Within r2SCAN+rVV10 with HSE06 band edges, a MoSSe/W₀.₇₅Mo₀.₂₅Te₂ van der Waals heterostructure (remark: this method failed a lab check: barrier for holes) is found to have a VBO (W0.75Mo0.25Te2 relative to MoSSe) of 0.724 eV.
Hf5Ge3 on 6H-SiC(0001) was studied in r2SCAN with HSE06 band edges (remark: this method failed its lab check), where its barrier height ΦBn equals 0.73 eV and its barrier height ΦBp equals 2.18 eV.
Within r2SCAN with HSE06 band edges, Zr3In on 4H-SiC(0001) (remark: this method failed its lab check) is found to have a barrier height ΦBn of 0.94 eV and a barrier height ΦBp of 2.20 eV.
Nb3Au on 6H-SiC(0001) was studied in r2SCAN meta-GGA, where its interface energy per unit area equals 1.67 J/m2.
AuGa2 on SiGe(001) was studied in r2SCAN with HSE06 band edges (remark: this method failed its lab check), where its barrier height ΦBn equals 0.80 eV and its barrier height ΦBp equals 0.23 eV.
a hexagonal Co(0001)/hexagonal InGaO₃(0001) stack was studied in r2SCAN+rVV10 with HSE06 band edges (remark: this method failed a lab check: a barrier's change between two metals on one substrate), where its barrier height ΦBn equals 1.08 eV and its barrier height ΦBp equals 2.22 eV.
Within r2SCAN+rVV10, monolayer PdSe2 on ZrN(100) (remark: the sheet didn't stay whole) is found to have an ideal work of separation (unrelaxed) of 3.110 J/m2, an interfacial spacing of 2.699 Å, a contact work function of 2.167 eV and a vacuum-level shift ΔE_vac upon sheet adsorption of 2.741 eV.
Within r2SCAN+rVV10, single-layer BiOBr supported on Al(100) is found to have an ideal work of separation (unrelaxed) of 0.268 J/m2, an interfacial spacing of 3.495 Å, a contact work function of 4.311 eV and a vacuum-level shift ΔE_vac upon sheet adsorption of 0.185 eV.